r²SCAN+D3(BJ) gives Ca2Ag2Te2ICl (C2/m) an energy of formation of -1.4 eV/atom.
DFT-HSE06 predicts that the (110) surface of Ba2Zr3O8 (C2/m) (11.5 Å film) has a calculated smallest direct gap of 5.223 eV.
DFT-r2SCAN predicts that Sr6AlSb2(10-10) (P-62m) (t_film = 14.9 Å) has a work function of 2.6 eV.
r²SCAN+D3(BJ)-ATM gives BaVSn2F8 (P-1) a volume of 16 Å³/atom.
DFT-r2SCAN gives TaWMo(110) (I4mm) (t_film = 13.5 Å) a density of states within about 0.2 eV of the Fermi level of 0.595 states/eV per atom.
rev-vdW-DF2 predicts that In3GaTeSe2S (Pm) has a bulk modulus of 25 GPa.
HSE12 gives YZr11 (P6/mmm) a density of states within about 0.4 eV of the Fermi level of 0.752 states/eV per atom.
DFT (LDA) gives VCu3 (I4/mmm) a density of states within about 0.4 eV of the Fermi level of 0.662 states/eV per atom.